First-principles data

We ran r²SCAN+rVV10 with HSE06 band edges on monolayer Sb2Te3 on Cu(110) (remark: the sheet didn't stay whole; this method failed a lab check: a barrier's change between two contacts, against spectra) and found that its electron barrier height is -0.291 eV and its hole barrier height is 1.025 eV.

We ran r²SCAN with hybrid band edges on a-Al$_{0.9}$Nd$_{0.1}$O$_{1.09}$N$_{0.27}$ on SiGe (remark: a learned potential made the glass; this method failed its lab check; 4f levels left out) and found that its ΔE$_{c}$ (insulator relative to the semiconductor) is 2.13 eV and its ΔE$_{v}$ (barrier for holes) is 2.737 eV.

We ran r²SCAN+rVV10 with HSE06 band edges on 1L GaS contacted by IrO$_{2}$(110) (remark: this method failed a lab check: a barrier's change between two contacts, against spectra) and found that its electron barrier height is 2.101 eV and its hole barrier height is 1.173 eV.

We ran r²SCAN+rVV10 with HSE06 band edges on P63/mmc Ti3AlC2(0001) on R-3c LaAlO3(0001) (remark: this method failed a lab check: a barrier's change between two metals on one substrate) and found that its electron barrier height is 0.92 eV and its hole barrier height is 4.32 eV.

When I4/mmm TiAl3(001) on F-43m HfPdSn(110) is calculated with r²SCAN+rVV10 with HSE06 band edges (remark: this method failed a lab check: a barrier's change between two metals on one substrate), the electron barrier height is 0.17 eV and the hole barrier height is 0.42 eV.

We ran r²SCAN with HSE06 band edges on ZrIr$_{3}$ on an AlSb(110) substrate (remark: this method failed its lab check) and found that its electron barrier height is 1.08 eV and its hole barrier height is 0.49 eV.

When IrGa on CdTe(001) is calculated with r²SCAN with HSE06 band edges (remark: this method failed its lab check), the electron barrier height is 0.49 eV and the hole barrier height is 0.75 eV.

We ran r²SCAN+rVV10 with HSE06 band edges on a Tl(0001) coating on GaN(10−10) and found that its electron barrier height is 1.22 eV.

We ran r²SCAN+rVV10 with HSE06 band edges on MoSi$_{2}$(001) (I4/mmm) deposited on SrSnO$_{3}$(001) (Pnma) (remark: this method failed a lab check: a barrier's change between two metals on one substrate) and found that its electron barrier height is 0.12 eV and its hole barrier height is 3.45 eV.

We ran r²SCAN with HSE06 band edges on W on a BP(001) substrate (remark: this method failed a lab check: a barrier's change between two contacts on one III–V crystal; this method failed a lab check: a barrier's change between two nitrides or other such compounds on Si or Ge) and found that its electron barrier height is 1.58 eV and its hole barrier height is 0.37 eV.

When PtSi on a CdTe(110) substrate is calculated with r²SCAN with HSE06 band edges (remark: this method failed a lab check: a barrier's change between two contacts on one III–V crystal; this method failed a lab check: a barrier's change between two nitrides or other such compounds on Si or Ge), the electron barrier height is 0.20 eV and the hole barrier height is 1.04 eV.

We ran r²SCAN+rVV10 with HSE06 band edges on a Pd(111) coating on Al$_{2}$SiO$_{5}$(101) and found that its electron barrier height is 3.51 eV.